Simulation summary

gas-phase dissociation Hf(NH2)(NMe2)3⁺ → Hf(NH2)(NMe2)2 + NMe2⁺ / ωB97M-V//ωB97X-D3(BJ) (remark: not checked against measurements; a ground state's spin is unsure; the ion is taken intact, though it has a lower isomer) / dissociation energy at 0 K 5.92 eV
the gas-phase dissociation HfCl3(OPh)⁻ → HfCl2(OPh) + Cl⁻ / ωB97M-V//ωB97X-D3(BJ) (remark: not checked against measurements) / dissociation energy at 0 K 2.64 eV
gas-phase dissociation GaMe2(OtBu)⁻ → GaMe2⁻ + OtBu / ωB97M-V//ωB97X-D3(BJ) (remark: not checked against measurements; the ion is at best metastable) / dissociation energy at 0 K 3.13 eV
gas-phase dissociation GeMe3(acac)⁻ → GeMe3 + acac⁻, acac: acetylacetonato / ωB97M-V//ωB97X-D3(BJ) (remark: not checked against measurements; the ion is at best metastable) / dissociation energy at 0 K 0.63 eV
removal of one neutral chlorine atom from gaseous GaHCl₂⁻ to leave GaHCl⁻ / ωB97M-V//ωB97X-D3(BJ) (remark: not checked against measurements) / dissociation energy at 0 K 3.61 eV
SiF(SH)⁺ formation from gaseous SiF₂(SH)⁺ by neutral loss of F / ωB97M-V//ωB97X-D3(BJ) (remark: not checked against measurements) / dissociation energy at 0 K 6.08 eV
removal of one neutral CO fragment from the free MoBr(CO)⁻ ion to leave MoBr⁻ / ωB97M-V//ωB97X-D3(BJ) (remark: not checked against measurements) / dissociation energy at 0 K 1.45 eV
the gas-phase dissociation MoO2ClI⁺ → MoOClI⁺ + O / ωB97M-V//ωB97X-D3(BJ) (remark: not checked against measurements; includes a large, rough spin-orbit shift) / dissociation energy at 0 K 4.76 eV
fragmentation pathway [AsF₂Br]⁺ → AsF₂ + [Br]⁺ (gas phase) / ωB97M-V//ωB97X-D3(BJ) (remark: not checked against measurements) / dissociation energy at 0 K 3.43 eV
gas-phase dissociation MnCp(NH2)⁻ → MnCp⁻ + NH2 / ωB97M-V//ωB97X-D3(BJ) (remark: not checked against measurements) / dissociation energy at 0 K 2.88 eV
fragmentation pathway [MoCl₂Br]⁺ → MoCl₂ + [Br]⁺ (gas phase) / ωB97M-V//ωB97X-D3(BJ) (remark: not checked against measurements) / dissociation energy at 0 K 5.94 eV
gas-phase dissociation 2-C5F8⁺ → CF3CCCF2CF2 + F⁺, parent molecule: octafluoro-2-pentyne / ωB97M-V//ωB97X-D3(BJ) (remark: not checked against measurements) / dissociation energy at 0 K 11.11 eV
gas-phase dissociation MgCpH⁻ → MgH + Cp⁻ / ωB97M-V//ωB97X-D3(BJ) (remark: not checked against measurements; more diffuse functions might bind the anion more; the ion is at best metastable) / dissociation energy at 0 K 1.64 eV
removal of one neutral bromine atom from gaseous CFCl₂Br⁻ to leave CFCl₂⁻ / ωB97M-V//ωB97X-D3(BJ) (remark: not checked against measurements) / dissociation energy at 0 K 1.63 eV
fragmentation pathway [GeH₃(NiPr₂)]⁺ → GeH₂(NiPr₂) + [H]⁺ (gas phase) / ωB97M-V//ωB97X-D3(BJ) (remark: not checked against measurements) / dissociation energy at 0 K 9.42 eV
gas-phase dissociation In(O)Me⁻ → InMe + O⁻ / ωB97M-V//ωB97X-D3(BJ) (remark: not checked against measurements) / dissociation energy at 0 K 2.62 eV
gas-phase dissociation RuCpMe(CO)⁺ → RuCp(CO) + CH3⁺ / ωB97M-V//ωB97X-D3(BJ) (remark: not checked against measurements) / dissociation energy at 0 K 5.04 eV
the gas-phase dissociation MoCl5⁻ → MoCl4 + Cl⁻ / ωB97M-V//ωB97X-D3(BJ) (remark: not checked against measurements) / dissociation energy at 0 K 2.49 eV
fragmentation pathway [SiH(OH)₃]⁺ → Si(OH)₃ + [H]⁺ (gas phase) / ωB97M-V//ωB97X-D3(BJ) (remark: not checked against measurements) / dissociation energy at 0 K 6.98 eV
gas-phase dissociation HfCl2(OtBu)⁻ → HfCl2⁻ + OtBu / ωB97M-V//ωB97X-D3(BJ) (remark: not checked against measurements) / dissociation energy at 0 K 4.93 eV
gas-phase dissociation WO2(OiPr)2⁺ → WO2(OiPr)⁺ + OiPr / ωB97M-V//ωB97X-D3(BJ) (remark: not checked against measurements) / dissociation energy at 0 K 3.63 eV
the gas-phase dissociation SiClBr2⁻ → SiClBr + Br⁻ / ωB97M-V//ωB97X-D3(BJ) (remark: not checked against measurements) / dissociation energy at 0 K 1.89 eV
anion fragmentation (AsH(NH₂)⁻ → AsH + NH₂⁻, gas phase) / ωB97M-V//ωB97X-D3(BJ) (remark: not checked against measurements) / dissociation energy at 0 K 2.86 eV
gas-phase dissociation NbF5(AsH3)⁺ (in loosely held pieces) → NbF4(AsH3)⁺ + F / ωB97M-V//ωB97X-D3(BJ) (remark: not checked against measurements) / dissociation energy at 0 K 3.14 eV